Calculated properties

When trigonal HfMnCrO6 [P312] is calculated with MACE-MPA-0 (machine-learned potential), the VRH shear modulus G is 95.01 GPa, the modulus of elasticity (Hill average) is 245.2 GPa, the elastic stiffness coefficient c11 is 322.4 GPa, the elastic stiffness coefficient c12 is 137.2 GPa, the elastic stiffness coefficient c13 is 139.3 GPa and the elastic stiffness coefficient c33 is 281.2 GPa. When orthorhombic Cu2Ag3Sn [Cmmm] is calculated with PET-OMAD-S (machine-learned potential) (remark: doubtful: it relaxed to a cell whose proportions differ from the given one's by over 8%), the VRH shear modulus G is 28.33 GPa, the modulus of elasticity (Hill average) is 78.29 GPa, the Poisson's ratio (Hill) is 0.382, the longitudinal sound velocity v_l (polycrystalline) is 3.857 km s⁻¹, the transverse wave speed c_T in a polycrystalline solid is 1.687 km s⁻¹ and the Debye temperature from elastic constants is 225.9 K.